First-principles data

DFT (r2SCAN) gives Lu$_{4}$S$_{2}$TeSeH$_{4}$ (C2/m) a volume of 15.5 Å³ per atom.